4H-silicon carbide, Si-F pair (Si_C–Fᵢ), C_h site, net magnetic moment 1 μB when the charge is 0 and 0 μB when it is -1 by DD-r2SCAN (remark: one charge is never the lowest (negative U); such values missed their lab check) => Eem for electron capture at q = 0 (vertical, if radiative) 1.44 eV, vertical defect-to-conduction-band transition energy, initial charge -1 2.75 eV, vertical PL energy, valence band hole captured by the defect at q = -1 0.75 eV, vertical absorption energy for exciting a valence band electron to the defect at charge 0 2.07 eV
wurtzite aluminum nitride, C-vacancy pair (CN–VAl), μ_tot(q = -2) = 0 μB, μ_tot(q = -3) = 1 μB, q = -2 in a metastable atomic configuration by r2SCAN meta-GGA (remark: the pair isn't bound at some charges; such energies were too low in their lab check) => Eem for electron capture at q = -2 (vertical, if radiative) 1.80 eV, vertical defect-to-conduction-band transition energy, initial charge -3 2.87 eV, vertical PL energy, valence band hole captured by the defect at q = -3 2.03 eV, vertical absorption energy for exciting a valence band electron to the defect at charge -2 3.11 eV